First-principles data

Within r2SCAN meta-GGA, ZnIn<sub>2</sub>As<sub>2</sub>Se [Imm2] is found to have an elastic shear modulus of 28 GPa and a Young's modulus of 73 GPa.
ScRuB<sub>2</sub> [Pnma] was studied in r2SCAN meta-GGA, where its elastic shear modulus equals 126 GPa and its Young's modulus equals 318 GPa.
Within r²SCAN+U, MgNiGe<sub>2</sub>O<sub>6</sub> [R3] is found to have an elastic shear modulus of 107 GPa and a Young's modulus of 273 GPa.
BaCu4P2 [R-3m] was studied in r2SCAN meta-GGA, where its elastic shear modulus equals 26 GPa and its Young's modulus equals 73 GPa.